RbKGaF5 in Pmmm; DFT (r2SCAN) (remark: doubtful); hole conductivity effective mass (directional harmonic mean): 4.257 m₀
SrH₄O₂BrCl in Cm; MS0 (remark: doubtful); hole conductivity effective mass (directional harmonic mean): 2.380 m₀